Calculated properties

formula & space group & functional & result \\
\hline
cubic Rh6Al2B & Fm-3m & DFT-r2SCAN & Bader volume averaged over Rh sites 16.8 Å³; Bader volume averaged over Al sites 6.6 Å³; Bader volume averaged over B sites 5.1 Å³ \\
TeO2 & Ima2 & DFT-r2SCAN & Bader volume averaged over Te sites 18.8 Å³; Bader volume averaged over O sites 15.9 Å³ \\
monoclinic K6HBr3Cl2 & C2/m & r²SCAN+rVV10 & Bader volume averaged over K sites 22.3 Å³; Bader volume averaged over H sites 26.6 Å³; Bader volume averaged over Br sites 46.2 Å³; Bader volume averaged over Cl sites 39.5 Å³ \\
tetragonal Mg2NbIn4 & I4/mmm & DFT-r2SCAN & Bader volume averaged over Mg sites 7.0 Å³; Bader volume averaged over Nb sites 22.6 Å³; Bader volume averaged over In sites 30.5 Å³ \\
tetragonal TiTa & P4/nmm & DFT-r2SCAN & Bader volume averaged over Ti sites 13.8 Å³; Bader volume averaged over Ta sites 21.9 Å³ \\
hexagonal chromium nitride & P63/mmc & DFT-r2SCAN & Bader volume averaged over Cr sites 7.6 Å³; Bader volume averaged over N sites 10.1 Å³ \\
rhombohedral barium stannate & R-3m & DFT-r2SCAN & Bader volume averaged over Ba sites 24.0 Å³; Bader volume averaged over Sn sites 9.6 Å³; Bader volume averaged over O sites 14.5 Å³ \\
monoclinic BiRh3Te5 & P2/m & DFT-r2SCAN & Bader volume averaged over Bi sites 26.1 Å³; Bader volume averaged over Rh sites 18.6 Å³; Bader volume averaged over Te sites 27.3 Å³ \\
rhombohedral NaBi2SbO6 & R3 & DFT-r2SCAN & Bader volume averaged over Na sites 7.6 Å³; Bader volume averaged over Bi sites 19.3 Å³; Bader volume averaged over Sb sites 9.3 Å³; Bader volume averaged over O sites 14.5 Å³ \\
C10H9FN2O4 & P-1 & r²SCAN+rVV10 & Bader volume averaged over C sites 8.3 Å³; Bader volume averaged over H sites 5.6 Å³; Bader volume averaged over O sites 15.3 Å³; Bader volume averaged over N sites 8.7 Å³; Bader volume averaged over F sites 15.1 Å³ \\
CsLiAg2Cl4 & I-42m & r²SCAN+rVV10 & Bader volume averaged over Cs sites 33.5 Å³; Bader volume averaged over Li sites 3.5 Å³; Bader volume averaged over Ag sites 24.2 Å³; Bader volume averaged over Cl sites 30.5 Å³ \\
ilmenite-type sodium niobate & - & DFT-r2SCAN & Bader volume averaged over Na sites 8.3 Å³; Bader volume averaged over Nb sites 9.3 Å³; Bader volume averaged over O sites 15.5 Å³ \\
Nb3V5 & Cmmm & DFT-r2SCAN & Bader volume averaged over Nb sites 17.7 Å³; Bader volume averaged over V sites 13.6 Å³ \\
Ca4Pt4Si3 & C2/c & DFT-r2SCAN & Bader volume averaged over Ca sites 13.3 Å³; Bader volume averaged over Pt sites 28.2 Å³; Bader volume averaged over Si sites 17.1 Å³ \\
monoclinic Ni2Pd4Cu3 & C2/m & DFT-r2SCAN & Bader volume averaged over Ni sites 11.4 Å³; Bader volume averaged over Pd sites 15.2 Å³; Bader volume averaged over Cu sites 11.2 Å³ \\
cubic ordered Hg0.25Cd0.75S & P-43m & r²SCAN+rVV10 & Bader volume averaged over Hg sites 25.2 Å³; Bader volume averaged over Cd sites 20.5 Å³; Bader volume averaged over S sites 28.7 Å³ \\
Pr9Ga4 & I4/m & DFT-r2SCAN & Bader volume averaged over Pr sites 28.2 Å³; Bader volume averaged over Ga sites 33.7 Å³ \\
monoclinic ScPd2Cu3 & C2/c & DFT-r2SCAN & Bader volume averaged over Sc sites 10.0 Å³; Bader volume averaged over Pd sites 18.1 Å³; Bader volume averaged over Cu sites 12.7 Å³ \\
monoclinic copper aluminate & Cm & r²SCAN+U & Bader volume averaged over Cu sites 9.7 Å³; Bader volume averaged over Al sites 3.3 Å³; Bader volume averaged over O sites 12.4 Å³ \\
monoclinic Sc7Mg5 & Cm & DFT-r2SCAN & Bader volume averaged over Sc sites 22.1 Å³; Bader volume averaged over Mg sites 25.0 Å³ \\
monoclinic Y2W2Ge2C & C2/m & DFT-r2SCAN & Bader volume averaged over Y sites 15.1 Å³; Bader volume averaged over W sites 18.5 Å³; Bader volume averaged over Ge sites 22.4 Å³; Bader volume averaged over C sites 14.7 Å³ \\
Sc6As2SeS3 & C2/m & DFT-r2SCAN & Bader volume averaged over Sc sites 11.0 Å³; Bader volume averaged over As sites 28.9 Å³; Bader volume averaged over Se sites 28.5 Å³; Bader volume averaged over S sites 25.6 Å³ \\
Hf2ZrIrCu2Al3 & Amm2 & DFT-r2SCAN & Bader volume averaged over Hf sites 14.8 Å³; Bader volume averaged over Zr sites 14.6 Å³; Bader volume averaged over Ir sites 33.1 Å³; Bader volume averaged over Cu sites 22.8 Å³; Bader volume averaged over Al sites 8.8 Å³ \\
cubic MgNiRhGe & F-43m & DFT-r2SCAN & Bader volume averaged over Mg sites 4.8 Å³; Bader volume averaged over Ni sites 13.9 Å³; Bader volume averaged over Rh sites 19.4 Å³; Bader volume averaged over Ge sites 15.1 Å³ \\